First-principles data

1. B2 uranium antimonide: SevenNet-l3i5 (machine-learned potential) (remark: without LO-TO splitting) maximum zone-center phonon frequency (no LO-TO splitting) 135 cm⁻¹
2. La2ZrN2Se2 (space group I4/mmm): PET-OMat-S+D3(BJ) (machine-learned potential) (remark: without LO-TO splitting) maximum zone-center phonon frequency (no LO-TO splitting) 543 cm⁻¹
3. CaSrP<sub>4</sub> (space group C2, No. 5): hybrid DFT (HSE06) (remark: without LO-TO splitting) maximum zone-center phonon frequency (no LO-TO splitting) 490 cm⁻¹
4. Ir3Au5 (space group P4/mmm): SevenNet-l3i5 (machine-learned potential) (remark: without LO-TO splitting) maximum zone-center phonon frequency (no LO-TO splitting) 186 cm⁻¹
5. PdSr<sub>2</sub>RaO<sub>5</sub> (space group Immm, No. 71): PET-MAD-S 1.6 (machine-learned potential) (remark: without LO-TO splitting) maximum zone-center phonon frequency (no LO-TO splitting) 604 cm⁻¹
6. AlCuPtRu (space group F-43m, No. 216): MACE-MPA-0 (machine-learned potential) (remark: without LO-TO splitting) maximum zone-center phonon frequency (no LO-TO splitting) 234 cm⁻¹
7. Re<sub>7</sub>Ta<sub>2</sub> (space group P-3m1, No. 164): MACE-MPA-0 (machine-learned potential) (remark: without LO-TO splitting) maximum zone-center phonon frequency (no LO-TO splitting) 170 cm⁻¹
8. AgNiF<sub>4</sub> (space group Cmmm, No. 65): DFT (r2SCAN) (remark: without LO-TO splitting) maximum zone-center phonon frequency (no LO-TO splitting) 522 cm⁻¹
9. gray arsenic, +2% uniaxial strain along [1-100], other dimensions held: rVV10 (remark: without LO-TO splitting) maximum zone-center phonon frequency (no LO-TO splitting) 239 cm⁻¹ [measured: unstrained As (R-3m): highest zone-centre phonon = 257 cm⁻¹ (A1g mode, crystalline arsenic, Raman)]
10. BaHSI (space group P6<sub>3</sub>mc, No. 186): SevenNet-0 (machine-learned potential) (remark: without LO-TO splitting) maximum zone-center phonon frequency (no LO-TO splitting) 2723 cm⁻¹
11. SbPSe (space group P4/nmm, No. 129): PET-OMat-S (machine-learned potential) (remark: without LO-TO splitting) maximum zone-center phonon frequency (no LO-TO splitting) 166 cm⁻¹
12. Mn<sub>2</sub>ScCaGe<sub>2</sub> (space group P-3m1, No. 164): MACE-MPA-0 (machine-learned potential) (remark: without LO-TO splitting) maximum zone-center phonon frequency (no LO-TO splitting) 218 cm⁻¹
13. AlInPSb (space group P-4m2, No. 115): PET-OMAD-S (machine-learned potential) (remark: without LO-TO splitting) maximum zone-center phonon frequency (no LO-TO splitting) 371 cm⁻¹
14. Al<sub>4</sub>In<sub>3</sub>P<sub>4</sub>As<sub>3</sub> (space group R3m, No. 160): MACE-MPA-0 (machine-learned potential) (remark: without LO-TO splitting) maximum zone-center phonon frequency (no LO-TO splitting) 408 cm⁻¹
15. UWN4 (space group P4/mmm), +1.5% biaxial strain in the (001) plane: DFT-PBEsol (remark: without LO-TO splitting) maximum zone-center phonon frequency (no LO-TO splitting) 714 cm⁻¹
16. ScYCTe (space group P6<sub>3</sub>mc, No. 186): hybrid DFT (HSE06) (remark: without LO-TO splitting) maximum zone-center phonon frequency (no LO-TO splitting) 513 cm⁻¹
17. In<sub>4</sub>C<sub>2</sub>SSe (space group I-4, No. 82): SOGGA (remark: without LO-TO splitting) maximum zone-center phonon frequency (no LO-TO splitting) 622 cm⁻¹
18. K2Mn2STeSe (space group Cm): MACE-MPA-0 (machine-learned potential) (remark: without LO-TO splitting) maximum zone-center phonon frequency (no LO-TO splitting) 333 cm⁻¹
19. PbSe<sub>3</sub> (space group P2<sub>1</sub>/m, No. 11): DFT (LDA) (remark: without LO-TO splitting) maximum zone-center phonon frequency (no LO-TO splitting) 323 cm⁻¹
20. Cu<sub>3</sub>Ni<sub>3</sub>Ti<sub>2</sub> (space group R32, No. 155): EAM (force field) (remark: without LO-TO splitting) maximum zone-center phonon frequency (no LO-TO splitting) 312 cm⁻¹
21. Sr2Pd4ZnPb3 (space group P-4m2): SevenNet-0 (machine-learned potential) (remark: without LO-TO splitting) maximum zone-center phonon frequency (no LO-TO splitting) 145 cm⁻¹
22. hcp copper (space group P6<sub>3</sub>/mmc, No. 194), +4.5% biaxial strain in the (0001) plane, other dimensions held: MACE-MPA-0 (machine-learned potential) (remark: without LO-TO splitting) maximum zone-center phonon frequency (no LO-TO splitting) 207 cm⁻¹
23. In<sub>2</sub>ZnNi<sub>9</sub> (space group P4/mmm, No. 123): PET-OMat-S (machine-learned potential) (remark: without LO-TO splitting) maximum zone-center phonon frequency (no LO-TO splitting) 260 cm⁻¹
24. NiFe<sub>7</sub> (space group P2/m, No. 10): DFT-PBEsol (remark: without LO-TO splitting) maximum zone-center phonon frequency (no LO-TO splitting) 330 cm⁻¹